PbZrO₃ [P4mm, tetragonal] | r²SCAN (remark: doubtful) | crystal density: 7.862 g/cm^3 | c lattice constant: 4.281 Å; vs lab value: PbZrO3 (Pbam): density = 8.3 g/cm³
Fe₂CoPd [P4/mmm, tetragonal] | GGA-PBE | electronic DOS in a window of about ±0.2 eV centered on the Fermi energy: 0.720 states/eV per atom | mean carrier speed at the Fermi energy: 3.373 10⁵ m/s | spin polarization around the Fermi energy: -60.02 % | maximum site-projected spin moment: 2.872 Bohr magnetons
NdAuAl₄Ge₂ [R3̄m, rhombohedral] | GGA-PBE (remark: doubtful) | electronic DOS in a window of about ±0.2 eV centered on the Fermi energy: 0.602 states/eV per atom
Cd₂TiSnO₆ [R3, rhombohedral], (0001) plane strained biaxially by -0.8% | PET-MAD-S 1.6 (machine-learned potential) | volume per atom: 12 A^3/atom